Crystal	Space group	Case	Functional	Remark	Result
monoclinic zirconia	P2₁/c	strontium-for-zirconium substitution neighboring a germanium-for-zirconium substitution, charge -1, spin 1/2, about C1 symmetry, nucleus: Zr with 7 O at 2.00 to 2.36 Å, 2.15 Å from the atom with the most spin	PBEsol on HSE06 geometries	this charge is never the stable one; the isotropic part is numerically unsure by about 3 MHz; the isotropic part lacks core polarization	isotropic component of the ⁹¹Zr hyperfine tensor 9.00 MHz
bare Co(0001)	-	Al atom (in C2H6Al; bonded to 2 C, and to 3 Co of the surface) of the adsorbed product of the step AlHMe2 → AlMe2* + H*, coverage 1.19 per nm²	r2SCAN ΔSCF on r2SCAN+rVV10 geometries	its lab check passed, but had no case like this; its calibration, in a metal, may not carry over; the product may have lower forms	Al 2p3/2 binding energy (referenced to the Fermi level, calibrated to one measured line) 72.31 eV